First-principles data

a learned potential, on a structure that the potential relaxed and DFT didn't run on tetragonal Al11P8 (I-4m2) finished: volume by a learned potential, on a structure that it relaxed and DFT didn't = 20.22 Å³ per atom, formation energy by a learned potential, on a structure that it relaxed and DFT didn't = -0.551 eV per atom, energy above rivals by a learned potential, on a structure that it relaxed and DFT didn't = 92 meV per atom
a learned potential, on a structure that the potential relaxed and DFT didn't run on monoclinic Cs2IOF5 (Cm) finished: volume by a learned potential, on a structure that it relaxed and DFT didn't = 19.23 Å³ per atom, formation energy by a learned potential, on a structure that it relaxed and DFT didn't = -2.066 eV per atom, energy above rivals by a learned potential, on a structure that it relaxed and DFT didn't = -3 meV per atom